Simulation summary

DFT-r2SCAN run on 4H-carborundum, B_C–Vac_Si center, on the hexagonal site of Si and the quasi-cubic site of C, net spin 1 μB at charge +2 and 0 μB at charge +1, in a metastable form at charge +1 (remark: it has rearranged away from the named sites; a lower state was found; one charge is never the lowest (negative U); the same atoms are lower as another defect; such values missed their lab check) finished: relaxation energy (charge +2, from the geometry of charge +1) = 0.27 eV, Huang Rhys factor (charge +2, from the geometry of charge +1) = 4.4, effective phonon energy (charge +2, along the +2/+1 configuration coordinate) = 49 meV, relaxation energy (charge +1, from the geometry of charge +2) = 0.29 eV, Huang Rhys factor (charge +1, from the geometry of charge +2) = 4.6, effective phonon energy (charge +1, along the +2/+1 configuration coordinate) = 52 meV
HISS run on ordered Hf0.5Zr0.5O2 (space group Pc), point defect Sb_Hf, net spin 1 μB at charge -4 and 0 μB at charge -5 (remark: one charge is never the lowest (negative U); the same atoms are lower as another defect; an unsure charge correction; such values missed their lab check) finished: relaxation energy (charge -4, from the geometry of charge -5) = 1.33 eV, Huang Rhys factor (charge -4, from the geometry of charge -5) = 50, effective phonon energy (charge -4, along the -4/-5 configuration coordinate) = 23 meV, relaxation energy (charge -5, from the geometry of charge -4) = 1.26 eV, Huang Rhys factor (charge -5, from the geometry of charge -4) = 42, effective phonon energy (charge -5, along the -4/-5 configuration coordinate) = 25 meV
DFT-HSE06 run on gallium mononitride, S_N–Vac_Ga center, net spin 3 μB at charge +1 and 2 μB at charge 0, in a metastable form at charge 0 (remark: the spin is unsure; such values missed their lab check) finished: relaxation energy (charge +1, from the geometry of charge 0) = 0.60 eV, Huang Rhys factor (charge +1, from the geometry of charge 0) = 15, effective phonon energy (charge +1, along the +1/0 configuration coordinate) = 35 meV, relaxation energy (charge 0, from the geometry of charge +1) = 0.57 eV, Huang Rhys factor (charge 0, from the geometry of charge +1) = 13, effective phonon energy (charge 0, along the +1/0 configuration coordinate) = 37 meV
DFT-HSE06 run on zinc-blende boron nitride, point defect N_B, net spin 0 μB at charge +2 and 1 μB at charge +1 (remark: such values missed their lab check) finished: relaxation energy (charge +2, from the geometry of charge +1) = 1.46 eV, Huang Rhys factor (charge +2, from the geometry of charge +1) = 16, effective phonon energy (charge +2, along the +2/+1 configuration coordinate) = 86 meV, relaxation energy (charge +1, from the geometry of charge +2) = 2.90 eV, Huang Rhys factor (charge +1, from the geometry of charge +2) = 33, effective phonon energy (charge +1, along the +2/+1 configuration coordinate) = 85 meV
DFT-HSE06 run on germanium, C_Ge–C_Ge center, net spin 0 μB at charge -2 and 1 μB at charge -3, in a metastable form at charge -2 (remark: the pair isn't bound at some charges; such values missed their lab check) finished: relaxation energy (charge -2, from the geometry of charge -3) = 0.13 eV, Huang Rhys factor (charge -2, from the geometry of charge -3) = 7.9, effective phonon energy (charge -2, along the -2/-3 configuration coordinate) = 17 meV, relaxation energy (charge -3, from the geometry of charge -2) = 0.15 eV, Huang Rhys factor (charge -3, from the geometry of charge -2) = 8.3, effective phonon energy (charge -3, along the -2/-3 configuration coordinate) = 18 meV
HISS run on C (space group Fd-3m), As on C's site next to interstitial H, net spin 1 μB at charge +1 and 0 μB at charge 0, in a metastable form at charge 0 (remark: the pair isn't bound at some charges; such values missed their lab check) finished: relaxation energy (charge +1, from the geometry of charge 0) = 0.27 eV, Huang Rhys factor (charge +1, from the geometry of charge 0) = 2.6, effective phonon energy (charge +1, along the +1/0 configuration coordinate) = 106 meV, relaxation energy (charge 0, from the geometry of charge +1) = 0.31 eV, Huang Rhys factor (charge 0, from the geometry of charge +1) = 3.3, effective phonon energy (charge 0, along the +1/0 configuration coordinate) = 96 meV
DFT-HSE06 run on α-aluminum(III) oxide (space group R-3c), point defect Pt_i, net spin 1 μB at charge -1 and 0 μB at charge -2, in a metastable form at charge -1 (remark: one charge is never the lowest (negative U); such values missed their lab check) finished: relaxation energy (charge -1, from the geometry of charge -2) = 1.79 eV, relaxation energy (charge -2, from the geometry of charge -1) = 2.47 eV
DD-r2SCAN run on rhombohedral lanthanum aluminium oxide, point defect Cu_Al, net spin 2 μB at charge 0 and 1 μB at charge -1 (remark: such values missed their lab check) finished: relaxation energy (charge 0, from the geometry of charge -1) = 1.08 eV, Huang Rhys factor (charge 0, from the geometry of charge -1) = 23, effective phonon energy (charge 0, along the 0/-1 configuration coordinate) = 40 meV, relaxation energy (charge -1, from the geometry of charge 0) = 1.16 eV, Huang Rhys factor (charge -1, from the geometry of charge 0) = 25, effective phonon energy (charge -1, along the 0/-1 configuration coordinate) = 40 meV
DFT-r2SCAN run on aluminium nitride, point defect Pt_Al, net spin 2 μB at charge -1 and 1 μB at charge -2 (remark: such values missed their lab check) finished: relaxation energy (charge -1, from the geometry of charge -2) = 0.86 eV, Huang Rhys factor (charge -1, from the geometry of charge -2) = 40, effective phonon energy (charge -1, along the -1/-2 configuration coordinate) = 17 meV, relaxation energy (charge -2, from the geometry of charge -1) = 0.77 eV, Huang Rhys factor (charge -2, from the geometry of charge -1) = 33, effective phonon energy (charge -2, along the -1/-2 configuration coordinate) = 18 meV
HISS run on indium gallium zinc oxide (space group P2/m), Sn_Ga–Vac_Ga center, with its cations ordered, net spin 1 μB at charge +1 and 2 μB at charge 0, in a metastable form at charge +1 (remark: may be a broken-symmetry spin state; one charge is never the lowest (negative U); the spin is unsure; such values missed their lab check) finished: relaxation energy (charge +1, from the geometry of charge 0) = 1.21 eV, Huang Rhys factor (charge +1, from the geometry of charge 0) = 37, effective phonon energy (charge +1, along the +1/0 configuration coordinate) = 29 meV, relaxation energy (charge 0, from the geometry of charge +1) = 1.29 eV, Huang Rhys factor (charge 0, from the geometry of charge +1) = 36, effective phonon energy (charge 0, along the +1/0 configuration coordinate) = 32 meV
HISS run on monoclinic zirconium(IV) oxide, point defect N_i, net spin 1 μB at charge 0 and 0 μB at charge -1, in a metastable form at charge 0 (remark: one charge is never the lowest (negative U); such values missed their lab check) finished: relaxation energy (charge 0, from the geometry of charge -1) = 1.66 eV, Huang Rhys factor (charge 0, from the geometry of charge -1) = 45, effective phonon energy (charge 0, along the 0/-1 configuration coordinate) = 33 meV, relaxation energy (charge -1, from the geometry of charge 0) = 1.65 eV, Huang Rhys factor (charge -1, from the geometry of charge 0) = 37, effective phonon energy (charge -1, along the 0/-1 configuration coordinate) = 40 meV
DFT-r2SCAN run on monoclinic hafnium(IV) oxide (space group P21/c), Sc_Hf–Vac_O center, on the O site with 3 Hf neighbours at a mean 2.08 Å, net spin 0 μB at charge +1 and 1 μB at charge 0, in a metastable form at charge 0 (remark: such values missed their lab check) finished: relaxation energy (charge +1, from the geometry of charge 0) = 1.21 eV, Huang Rhys factor (charge +1, from the geometry of charge 0) = 37, effective phonon energy (charge +1, along the +1/0 configuration coordinate) = 27 meV, relaxation energy (charge 0, from the geometry of charge +1) = 1.16 eV, Huang Rhys factor (charge 0, from the geometry of charge +1) = 35, effective phonon energy (charge 0, along the +1/0 configuration coordinate) = 28 meV